According to CHGNet 0.3.0 (machine-learned potential), ε-Bi2O3 [Pccn] (-2.4% biaxial strain in the (001) plane) (remark: doubtful: it relaxed to a cell whose proportions differ from the given one's by over 8%) has an E$_{strained}$ − E$_{unstrained}$ of 4.376 meV/atom and an average in-plane stress (σ$_{xx}$ + σ$_{yy}$)/2 (tensile > 0) of -1.493 GPa.